cubic indium(III) oxide, Li_In, In site with C2 point symmetry, q = +1, N_unpaired = 1 | hybrid DFT (HSE06) (remark: rough, as an atom is too loosely held to be harmonic) | Li–O stretching force constant for the 2 nearest O neighbors: 1.2 eV/Å² | Li–O bond-stretching force constant k (3rd–4th closest O atoms): -0.5 eV/Å² | Li–O stretching force constant for the 5th to 6th nearest O atoms: 0.2 eV/Å²
gaseous GaMe(OH)2, name: dihydroxo(methyl)gallium | binary-encounter-Bethe (BEB) theory on G0W0 levels//ωB97X-D3(BJ) (remark: not checked against measurements) | total electron-impact ionization cross section at 12 eV: 0.103 Å² | total electron-impact ionization cross section at 15 eV: 0.981 Å² | total electron-impact ionization cross section at 20 eV: 3.08 Å² | total electron-impact ionization cross section at 30 eV: 6.14 Å² | total electron-impact ionization cross section at 50 eV: 9.07 Å² | total electron-impact ionization cross section at 70 eV: 9.96 Å²
A-type lanthana, (Si_La–Sr_La) defect complex, charge +1, spin 1/2, about C1 symmetry, nucleus: Si with 4 O at 1.65 to 1.67 Å, part of the defect, 3.4 Å from the atom with the most spin | r2SCAN on HSE06 geometries (remark: a lower, rearranged state exists) | spin density integrated over the atom's Voronoi cell: 0.000 electrons
Ge–O bond cleavage in Ge(OH)3-OSiH3 (a cluster model of SiGe oxide) by HF in aqueous solution, 2 added explicit waters, c(etchant) = 1 mol/L, along the associative path | LC-ωPBE-D3(BJ)/SMD//B3LYP-D4 (remark: this method missed its lab check; the change with temperature is unreliable) | base-10 logarithm of the per-bond Eyring rate in s⁻¹ at 80 °C and an etchant concentration of 1 mol L⁻¹: 5.1
a-InZnO (In:Zn = 1:2), O atom (bonded to 2 In and 2 Zn; 2.96 Å from the defect) at an O vacancy holding one H (charge -1; as H on metal; the missing O was bonded to 2 In and 2 Zn; nearest metals Zn at 1.9 Å, In at 2.1 Å, In at 2.3 Å, Zn at 2.7 Å and Zn at 3.2 Å) | LAK on r2SCAN geometries (remark: such values missed their lab check; a learned potential made the glass; it may ionize in a larger cell; metals trap two of the electrons, and in HSE06 such forms are almost never as stable as charge +1) | ¹⁷O QCC (C_Q): 1.65 MHz
Si(100)-2×1 fully covered by Br-Si-Si-Br dimers, one impact of a neutral 5 eV Cl atom, incident at 0° to the surface normal, trajectory 0.93 Å from Br (height 2.1 Å above the top) and 0.70 Å from a top-level Si, 0 K slab, depth zero at the host's highest atom and increasing inward | r2SCAN molecular dynamics (remark: one trajectory, not a mean) | projectile nearest-neighbour distance after 1.3 fs: 3.89 Å | projectile nearest-neighbour distance after 13 fs: 3.29 Å | projectile nearest-neighbour distance after 24.7 fs: 2.69 Å | projectile nearest-neighbour distance after 36.6 fs: 2.12 Å | projectile nearest-neighbour distance after 47.3 fs: 1.87 Å | projectile nearest-neighbour distance after 56.3 fs: 2.04 Å
a-InGaO (In:Ga = 1:5), Ga atom (with a share of the trapped electrons; neighbours O at 1.94, 1.98, 2.04 and 2.10 Å; nearest metal Ga at 2.55 Å; 1.72 Å from the defect) at an O vacancy (charge 0; the missing O was bonded to 3 Ga; nearest metals Ga at 1.4 Å, Ga at 1.7 Å, Ga at 2.8 Å, Ga at 3.1 Å and Ga at 3.3 Å) | DFT (r2SCAN) (remark: not checked against measurements; a learned potential made the glass; includes a lasting rearrangement of the glass; with the core hole its sign may differ) | initial-state Ga 1s binding energy relative to the average for gallium in the defect-free film: 0.33 eV | initial-state chemical shift of the Ga 1s XPS binding energy from the same atom's defect-free value: 0.03 eV
InAs (F-43m) with P replacing 3.12% of the As atoms (5.6×10²⁰ cm⁻³), neutral dopant repeated periodically, cell clamped at the dopant-free r2SCAN+rVV10 lattice, SO coupling ignored | HSE06 on r2SCAN geometries (remark: not checked against measurements) | shift of the valence band maximum on doping, referenced to the host atomic cores: -0.012 eV | Bloch character retained by the valence band edge: 100 % | P contribution to the valence band maximum: 1.9 % | shift of the conduction band minimum on doping, referenced to the host atomic cores: -0.001 eV | conduction-band-edge spectral weight after doping: 100 % | fraction of the conduction band edge state on phosphorus: 1.6 %